Computed values

According to optB88-vdW, Ti3NbPdPt (space group I4/mmm) (remark: doubtful: it includes the strain energy of another functional's geometry) has an E_f of -0.53 eV atom⁻¹.
According to PBEsol, rhombohedral ZnCd3SeTe3 (space group No. 160) has an E_f of -0.39 eV atom⁻¹.
At the TM level, Y3AsTe2 (space group P-3m1) shows an E_f of -1.54 eV atom⁻¹.
According to SevenNet-l3i5 (machine-learned potential), tetragonal Au6Ag (space group No. 123) has an E_f of 0.04 eV atom⁻¹.
According to r2SCAN+rVV10, MgV2Te4 (space group C2/m) (remark: doubtful: it includes the strain energy of another functional's geometry) has an E_f of -0.68 eV atom⁻¹.
According to SCAN, rhombohedral BaRhAg2 (space group No. 160) (remark: doubtful: it includes the strain energy of another functional's geometry) has an E_f of -0.09 eV atom⁻¹.
According to r2SCAN, orthorhombic Al2Ga2SbAs3 (space group No. 25) has an E_f of -0.44 eV atom⁻¹.
According to r2SCAN+D3(BJ)-ATM, rhombohedral CdSiS3 (space group No. 148) has an E_f of -0.69 eV atom⁻¹.
At the PBEsol level, orthorhombic Ti3Mo5 (space group No. 38) shows an E_f of -0.10 eV atom⁻¹.
At the HSE06 level, monoclinic AlIn3NP2As (space group No. 6) (remark: doubtful: it includes the strain energy of another functional's geometry) shows an E_f of -0.21 eV atom⁻¹.
At the PET-MAD-S 1.6 (machine-learned potential) level, tetragonal Ta4MoC4 (space group No. 87) shows an E_f of -0.63 eV atom⁻¹.
According to PBEsol+D3(BJ), Ba3SiO (space group Imma) (remark: doubtful: it includes the strain energy of another functional's geometry) has an E_f of -1.46 eV atom⁻¹.